* tetragonal (P42/nmc) ZrO2 with Al on 12.5% of the cation sites and compensating vacancies on 3.12% of the O sites, clamped to the polar phase's (001) plane at -2% biaxial strain, in its own lowest orientation, one quasi-random Zr28Al4O62 cell: r²SCAN+rVV10 (remark: the tetragonal cell is distorted, and is tetragonal only on average) V per cation 32.81 Å³, mean in-plane stress (tensile positive) -2.8 GPa